r²SCAN+rVV10 gives Li4Sr4Bi3Sb (I4mm) (remark: doubtful: it includes the strain energy of another functional's geometry) a ΔH_mix relative to LiSrBi (P4/nmm) and LiSrSb (P4/nmm) of 1.291 meV atom⁻¹.